First-principles data

- ordered HfMoS$_{0.5}$Se$_{2.5}$Te (#6): MS-B86bl (remark: doubtful: it includes the strain energy of another functional's geometry) alloy formation enthalpy from the Pm parent compounds Mo$_4$SSe$_5$Te$_2$ and Hf$_4$SSe$_5$Te$_2$ 83.89 meV/atom